When a Hf dopant on an Al site next to a Ga dopant on an Al site in wurtzite aluminium nitride (P63mc, No. 186) (charge 0, spin 1/2, about C1 symmetry, nucleus: N with 4 Al at 1.87 to 1.90 Å, 3.56 Å from the atom with the most spin) is calculated with DD-PBE0 on HSE06 geometries (remark: the sign means little, as η is near 1), the C_Q(¹⁴N) is 0.15 MHz.
We ran PBEsol on HSE06 geometries on a Fe dopant on a Ga site next to an As dopant on a N site in wurtzite gallium mononitride (P63mc, No. 186) (charge +1, spin 2, about C3v symmetry, nucleus: N with 1 Fe at 1.91 Å and 3 Ga at 1.95 to 1.98 Å, 1.91 Å from the atom with the most spin, mean of 3 alike) (remark: may be spin-contaminated; the sign means little, as η is near 1) and found that its C_Q(¹⁴N) is 0.57 MHz.
When C on B's site next to C on N's site in h-BN (P63/mmc) (at the measured lattice, charge +1, spin 1/2, about C2v symmetry, nucleus: N with 3 B at 1.43 to 1.46 Å, 2.57 Å from the atom with the most spin, mean of 2 alike) is calculated with r²SCAN on HSE06 geometries, the C_Q(¹⁴N) is -0.25 MHz and the N↑ − N↓ in the atom's Voronoi cell is 0.030 electrons.